Simulation summary

crystal & space group & case & measured & theory & remark & result \\
\hline
ilmenite magnesium metastannate & - & (0001) face, 4.7 Å film & - & PBEsol & - & ionization energy 5.63 eV \\
AgP2BiS6 & - & two-dimensional structure & - & r2SCAN & doubtful & ionization energy 6.51 eV \\
ordered NiGe0.5Si0.5 & P2_1/m & - & - & MACE-MPA-0 (machine-learned potential) & - & bulk modulus 150 GPa \\
half-Heusler yttrium platinum bismuth & - & (110) face, 9.5 Å film & - & r2SCAN & - & calculated band gap 0.00 eV \\
FeNiB2 & Pmn21 & S substituting for B (next to 2 B, 3 Fe and 4 Ni), 1 in 16 & - & LDA & - & density of states within about 0.4 eV of the Fermi level 0.523 states/eV per atom \\
LiInF4 & Pbcn & - & - & SevenNet-0+D3(BJ) (machine-learned potential) & - & formation energy -2.69 eV per atom \\
Mg2CdZnO4 & Pmm2, orthorhombic & boron atom occupying a zinc lattice site, 1/4 substitution & - & r2SCAN & doubtful & net spin moment of the cell 0.406 μB; largest spin moment on one atom 0.023 μB \\
NbRu3 & P4/mmm & under -1.6% of biaxial strain in the (001) plane & - & LDA & - & density of states within about 0.4 eV of the Fermi level 1.065 states/eV per atom \\
In3GaSe4 & P3m1 & neutral Se vacancy (site 1 of 4), 32-atom cell, from the pure elements & - & MACE-MPA-0+D3(BJ) (machine-learned potential) & - & formation energy 2.24 eV \\
In2GaN3 & Cmc2_1 & (100) face, 5.2 Å film & - & LDA & - & electron affinity 4.99 eV \\
fcc platinum & - & (001) face, 11.8 Å film & Pt (Fm-3m): mean surface energy 2.28 J/m² (polycrystal) & PET-OMat-S (machine-learned potential) & - & surface energy 1.89 J/m² \\
Sn2GeSeTe2 & P3m1 & - & - & HSE06@PBE & - & calculated band gap 0.53 eV \\
Hf2TiS6 & C2/m & - & - & PET-OMAD-S+D3(BJ) (machine-learned potential) & - & volume 19.1 Å³ per atom \\
Hf2SnS3O3 & - & two-dimensional structure & - & PBE & - & hole mass (harmonic mean over directions) 0.369 m_e \\
Mo2CrN3 & P-6m2 & Sb_Mo defect, 25% Sb & - & PBE & - & density of states within about 0.4 eV of the Fermi level 0.522 states/eV per atom \\
PbSnO2 & P4mm & sheet, 1 layer & - & LDA & doubtful & electron affinity 3.36 eV \\